{"compound": "aqueous Zr-O scission with HF2⁻ as the etching species (Zr(OH)2F-OZr(OH)3 cluster for ZrO2)", "system": "1 M etchant, 3 more waters treated explicitly, bond from the metal to the incoming group forms first", "method": "ωB97M-V/SMD//B3LYP-D4", "remark": "this method missed its lab check; includes the metal's uptake of water; the metal may hold too few waters; forms with a further bridge, which can be much lower, were left out", "Gibbs energy of the reactant complex relative to the separated reactants (25 °C) [kJ/mol]": -63.8, "Gibbs energy of the first transition state relative to the separated reactants (Zr-F forms, 25 °C) [kJ/mol]": -51.4, "Gibbs energy of the first intermediate relative to the separated reactants (with the bond whole and a new group other than water on the metal, 25 °C) [kJ/mol]": -128.4, "Gibbs energy of the second transition state relative to the separated reactants (Zr-F forms, 25 °C) [kJ/mol]": -89.6, "Gibbs energy of the second intermediate relative to the separated reactants (with the bond whole and a new group other than water on the metal, 25 °C) [kJ/mol]": -163.8, "Gibbs energy of the third transition state relative to the separated reactants (Zr-O breaks, 25 °C) [kJ/mol]": -106.5}
{"compound": "H atom transfer from adsorbed Si2H6 to the Si-terminated NiSi2(111) surface, leaving SiH3SiH2*", "method": "harmonic transition-state theory on optB88-vdW//rev-vdW-DF2", "remark": "the same calculation in rev-vdW-DF2 missed its lab check on barriers", "log10 of the forward rate constant in s⁻¹ (200 °C)": 6.5, "log10 of the forward rate constant in s⁻¹ (300 °C)": 7.5, "log10 of the forward rate constant in s⁻¹ (400 °C)": 8.1, "log10 of the backward rate constant in s⁻¹ (300 °C, per site at unit coverages)": 1.6, "log10 of the reaction probability per collision from the gas (300 °C)": -4.1}
{"compound": "3-layer stack of GaS in AbbA CaaC AbbA stacking", "system": "site order: bottom to top, uppercase = anion", "method": "rev-vdW-DF2", "remark": "not checked against measurements", "lattice constant (fixed at the lone layer's) [Å]": 3.600, "interlayer binding energy (per interface) [meV/Å²]": 15.86, "electrostatic potential step (vacuum above minus below) [mV]": 0.0, "out-of-plane 2D polarization (positive upward) [pC/m]": 0.000}
{"compound": "interstitial Cl in a non-crystalline In-Ga-Zn mixed oxide (In:Ga:Zn = 10:1:1 by moles of metal)", "system": "EF = E_CBM, μ = ½E(Cl2)", "method": "HSE06 (relaxed in HSE06)", "remark": "a learned potential made the glass; not checked against measurements", "standard deviation over sites of the formation energy (charge -1) [eV]": 0.52}
{"compound": "Al-doped rutile TiO2 with 2 Al replacing Ti and 1 O vacancy per 16 formula units", "system": "lowest arrangement found, (001) film at +1% biaxial strain, space group Fmm2, the ideal rutile cell's axes a ≤ b, single domain at 0 K and fixed strain", "method": "DFT (LDA)", "remark": "the same calculation in r2SCAN+rVV10 missed its lab check; the rutile cell can't hold a distortion that may lower it; a very soft mode makes the permittivity uncertain normal to the film; functionals disagree over twofold along one direction; functionals disagree on whether it's polar; the cell is polar, so this may be a frozen ferroelectric's response; undoped rutile TiO2 comes out much too soft", "mean static permittivity": 498, "static permittivity normal to the film": 1260, "static permittivity along a": 115, "static permittivity along b": 115, "static permittivity along c": 1260}
{"compound": "pair of neutral B and I atoms in vacuum", "system": "lowest-energy electronic solution found", "method": "scalar-relativistic r²SCAN", "energy of the next electron configuration found above the lowest (1.6 Å apart) [eV]": 0.96}
{"compound": "rhombohedral indium gallium zinc oxide", "space_group": "R3m, No. 160", "system": "Sc-for-Zn substitution, using elemental reference phases for the atomic chemical potentials", "method": "hybrid DFT (HSE06)", "remark": "a hybrid suits this metal reservoir poorly; not checked against measurements", "formation energy with Fermi level in mid gap [eV]": -6.00, "most stable charge with Fermi level in mid gap [e]": 1, "formation energy with Fermi level at valence band top (charge +1) [eV]": -7.52}
{"compound": "HCl adsorbed on W(110), with half a layer of O in threefold hollows (2×1)", "system": "coverage 0.88 per nm², intact", "method": "RPA@PBEsol//r²SCAN+rVV10", "remark": "not checked against measurements; at best metastable, as a reacted form is lower in r2SCAN+rVV10", "adsorption energy (negative if bound) [eV]": -0.20}
{"compound": "thermal ALD of Mo on Mo(110) from MoO2(acac)2, then chd", "system": "doses: 10 Pa for 2 s then 100 Pa for 10 s, with 5 s purges, acac: acetylacetonate, chd: 1,3-cyclohexadiene", "method": "a mean-field microkinetic model on rev-vdW-DF2 (worse than guessing on published processes)", "remark": "this model missed its lab check; the model has no sink for the precursor's carbon, so any that stays limits growth; no growth of Mo, with solid C favoured; that may be false, as this functional puts deposition too far uphill; not yet steady", "net Mo growth per cycle (400 °C) [atoms/nm²]": 0.00}
{"compound": "bare Si(100), with buckled dimers (p(2×2))", "system": "etch step (*Si)2(*SiF)SiF → (*Si)2SiF2 + *Si (F moving from its neighbour; once the site has reacted with 1 F2), 1.18 nm² cell", "method": "r²SCAN+rVV10", "remark": "this method missed its lab check on barriers", "activation barrier [eV]": 1.93, "reverse barrier [eV]": 0.38}
{"compound": "reaction Al(CH3CH(CH2)CH3)(EtCp)* → Al(CH3CH(CH2)CH3)* + (EtCp)* on Al-terminated RuAl(100)", "method": "r²SCAN+rVV10//rev-vdW-DF2", "remark": "this method puts whole depositions too far uphill", "reaction energy (each species adsorbed separately) [eV]": 0.60}
{"compound": "wurtzite ZnO", "space_group": "P63mc", "system": "Ir on Zn's site, charge +3, atom: Zn with 3 O at 1.90 Å, 5.3 Å from the defect", "method": "r²SCAN ΔSCF", "remark": "such values missed their lab check, which had only other elements", "core-level Zn 2p binding-energy shift (relative to the perfect crystal) [eV]": 1.65, "initial-state part of the Zn 2p shift (relative to the perfect crystal) [eV]": 1.83, "final-state (screening) part of the Zn 2p shift (relative to the perfect crystal) [eV]": -0.18}